Computed values

According to r²SCAN+D4, CdLuNO (Pmma) (at the lattice parameters of MgLuNO) (remark: without LO-TO splitting) has a highest-frequency Γ mode without LO–TO splitting of 628 cm-1.
According to r2SCAN, HfTiSnO6 (P312) (pressure: 4.5 GPa) (remark: without LO-TO splitting) has a highest-frequency Γ mode without LO–TO splitting of 752 cm-1.
At the r2SCAN level, KInO2 (P63/mmc) (-1% biaxial strain in the (11-20) plane) (remark: without LO-TO splitting) shows a highest-frequency Γ mode without LO–TO splitting of 521 cm-1.
At the SevenNet-l3i5 (machine-learned potential) level, Sc4Zr (I4/m) (remark: without LO-TO splitting) shows a highest-frequency Γ mode without LO–TO splitting of 161 cm-1.
According to SevenNet-l3i5 (machine-learned potential), Lu2NiZn (Amm2) (remark: without LO-TO splitting) has a highest-frequency Γ mode without LO–TO splitting of 165 cm-1.
According to HSE06, IrNi2MgB (P4/mmm) (remark: without LO-TO splitting) has a highest-frequency Γ mode without LO–TO splitting of 729 cm-1.
According to r2SCAN, Hg4S3Te (Amm2) (remark: without LO-TO splitting) has a highest-frequency Γ mode without LO–TO splitting of 260 cm-1.
At the HSE06 level, NaGaAs (C2/m) (shear strain of +1.12% between the [001] and [010] directions) (remark: without LO-TO splitting) shows a highest-frequency Γ mode without LO–TO splitting of 266 cm-1.